Simulation summary

Q: What does r²SCAN give for an O atom (bonded to 3 Ga at 1.87 to 1.98 Å) in amorphous InGaZnO4 (defect-free, quenched sample 8) (remark: such values missed their lab check; a learned potential made the glass)?
A: The quadrupole coupling C_Q of ¹⁷O is 3.20 MHz and the field-gradient asymmetry η is 0.43.